Simulation summary

Calculations on substitutional P on Ti sites at the (101) twin boundary in C54 TiSi$_{2}$ (1.24 solute atoms per nm², with a the shortest axis and c the longest) with DFT (r2SCAN) yield a shortest P-Si distance of 2.22 Å, a shortest P-Ti distance of 2.69 Å, a Bader charge of the P solute of -1.37 e and an expansion normal to the boundary, relative to the clean one of 0.03 Å.
With DFT (r2SCAN), we obtain for the phosphorus interstitial (P$_{i}$) in VSi$_{2}$ [P6$_{2}$22, hexagonal] (most stable site, P next to 4 Si and 4 V) a shortest P-Si distance of 2.16 Å, a shortest P-V distance of 2.49 Å and a distance of P from the nearest ideal Si site of 1.66 Å.